Simulation summary

Compound	Case	Theory	Remark	Quadrupole coupling C_Q of ⁷¹Ga [MHz]
amorphous phase of InGaZnO₄ (270 K/ps quench)	Ga atom (bonded to 4 O; 3.00 Å from the defect) at an O vacancy (charge +2; the missing O was bonded to 1 Ga and 2 Zn; nearest metals Ga at 2.0 Å, Ga at 3.0 Å, Zn at 3.0 Å, Zn at 3.0 Å and Ga at 3.1 Å)	HSE06 on r2SCAN geometries	such values missed their lab check; a learned potential made the glass; includes a lasting rearrangement of the glass	17.3